Computed values

r²SCAN+rVV10 run on Co2BPSe6 (P1, No. 1) finished: D_calc = 5.84 g cm⁻³, ΔE vs. competing phases = 157 meV/atom, cohesive energy Ec = 3.76 eV atom⁻¹, electronic density of states at the Fermi level N(EF) = 0.51 per eV per atom
r2SCAN meta-GGA run on Nd2CuTiO6 (P-1, No. 2) finished: D_calc = 6.83 g cm⁻³
r²SCAN+U run on SrFe2O4 (P2_1, No. 4) finished: D_calc = 4.20 g cm⁻³, ΔE vs. competing phases = 8 meV/atom
r2SCAN meta-GGA run on SrAgTiNbO6 (I-4, No. 82) finished: D_calc = 5.94 g cm⁻³, cohesive energy Ec = 6.04 eV atom⁻¹